With HSE06, we obtain for La2Fe17 [R-3m] (+2% biaxial strain in the (0001) plane) a DOS within ~0.4 eV of E$_{F}$ of 0.445 states/eV per atom, a spin polarization near the Fermi level of -42.58 % and a largest single-site spin moment (m$_{max}$) of 3.045 μ_B.